Computed values

We ran PW91 on HfTi3Si4 (Pm, no. 6) (Pm atomic arrangement with 40% mixed pairs) (remark: doubtful: it includes the strain energy of another functional's geometry) and found that its energy per atom referenced to the Pm-ordered phase with 30% unlike pairs is 3.725 meV per atom.